Computed values

Task: estimate the optB88-vdW result for a neutral Mo-on-Te antisite (next to 3 W) in WMoTe4 [P-6m2] (24-atom cell, from the pure elements) (remark: doubtful: it includes the strain energy of another functional's geometry).
Answer: defect formation energy 3.36 eV

Q: What does PBE+D3(BJ) give for a (11-20)-oriented ordered Cs₀.₅K₀.₅Br surface [R-3m, #166] (7.5 Å thick film)?
A: The computed band gap is 3.53 eV.

Task: estimate the MACE-MPA-0 (machine-learned potential) result for GeTiSn2O8 [R3m].
Answer: energy of formation -1.91 eV per atom

Q: What does DFT-LDA give for a neutral Sb-on-As antisite (site 2 of 4) in In2GaAs2Sb [P3m1] (36-atom cell, from the pure elements) (remark: doubtful: it includes the strain energy of another functional's geometry)?
A: The defect formation energy is 0.22 eV.

Task: estimate the GGA-PBE result for Zn_Mg in Hf₂MgN₃I [P4/mmm, #123] (1 out of 4) (remark: doubtful).
Answer: density of states within about 0.4 eV of the Fermi level 0.216 states/eV per atom

Q: What does GGA-PBE give for F substituting for O in TiO [Pm-3m] (1 in 12)?
A: The substitution energy is 0.11 eV.

Task: estimate the r²SCAN result for a (100)-oriented theta-alumina surface (5.8 Å thick film).
Answer: ionization potential 7.31 eV

Task: estimate the GGA-PBEsol result for a slab model of the (001) surface of calcium monosilicide (about 10 Å thick, with barium in place of the outermost calcium) (remark: doubtful).
Answer: density of states within about 0.2 eV of the Fermi level 0.357 states/eV per atom

Task: estimate the HSE result for a (100)-oriented zirconium germanate surface [I-4m2, #119] (3.8 Å thick film).
Answer: ionization potential 8.92 eV

Q: What does PET-MAD-S 1.6 (machine-learned potential) give for Hg5SSe4 [R3m]?
A: The lowest optical phonon at the zone centre (negative if imaginary) is 16.55 cm⁻¹.

Q: What does GGA-PBE give for a (100)-oriented orthorhombic platinum silicide surface (8.4 Å thick film)?
A: The density of states within about 0.2 eV of the Fermi level is 0.362 states/eV per atom.

Q: What does GGA-PBE give for a (11-20)-oriented ZnCdSeTe surface [P3m1, #156] (8.7 Å thick film)?
A: The mean distance to the nearest neighbour is 2.543 Å, the distance between the film's outermost nuclei is 6.961 Å and the shortest distance between two atoms is 2.403 Å.

Q: What does DFT-LDA give for Ag₃Ca₃As₂P [P-62c, #190] (remark: doubtful: it includes the strain energy of another functional's geometry)?
A: The energy of mixing from CaAgP and CaAgAs in the P-62m structure is 0.472 meV/atom.

Task: estimate the PET-MAD-S 1.6+D3(BJ) (machine-learned potential) result for a two-dimensional (2D) nanosheet of BiSbTe₃ [C2/m, #12] (2-layer).
Answer: cleavage energy 0.34 J/m²

Q: What does DFT-LDA give for Va_Hf (q = 0) in ZrHfBa₂O₆ [P4/mmm, #123] (40-atom host supercell) (remark: doubtful: the moment doesn't fit the electron count, so bands are partly filled on this k-mesh)?
A: The computed widest gap near the Fermi level is 2.978 eV and the computed gap between filled and empty levels is 0.000 eV.

Task: estimate the GGA-PBEsol result for Fᵢ (q = 0) in Ge₂BiSbTe₅ [Cm, #8] (36-site supercell, all Δμ = 0 relative to the elemental phases).
Answer: defect formation energy -1.41 eV

Task: estimate the PBE+D3(BJ) result for a neutral Se vacancy in 2H-MoSe2 [P63/mmc] (24-atom cell).
Answer: mean outward shift of the defect site's first shell of neighbours -0.046 Å and largest shift of a host atom 0.055 Å

Q: What does DFT-LDA give for a sheet of WSSe [P-3m1] (4 layers)?
A: The mean electron mass is 0.54 electron masses.

Q: What does DFT-LDA give for a (001)-oriented tricobalt tetraselenide surface [C2/m, #12] (5.3 Å thick film)?
A: The computed band gap is 0.00 eV.

Q: What does GGA-PBEsol give for In_Zn (next to 4 S) in Zn₃MgS₃Se [R3m, #160] (1 out of 12) (remark: doubtful: the moment doesn't fit the electron count, so bands are partly filled on this k-mesh)?
A: The net spin moment of the cell is 0.684 μB and the largest spin moment on one atom is 0.161 μB.

Task: estimate the RPBE result for ordered NiGe₀.₅Si₀.₅ [Pmc2₁, #26].
Answer: energy of formation -0.31 eV per atom

Task: estimate the AM05 result for a (100)-oriented Ni₂Fe₃ surface [C2/m, #12] (11.3 Å thick film) (remark: doubtful: it includes the strain energy of another functional's geometry).
Answer: surface energy 2.86 J/m²

Q: What does GGA-PBE give for a (11-20)-oriented ordered AlP₀.₅Sb₀.₅ surface [R3m, #160] (4.1 Å thick film)?
A: The computed band gap is 1.87 eV.

Q: What does GGA-PBE give for a (010)-oriented ordered Mg₀.₅Zn₀.₅O surface [Cm, #8] (8.3 Å thick film)?
A: The electron affinity is 3.67 eV.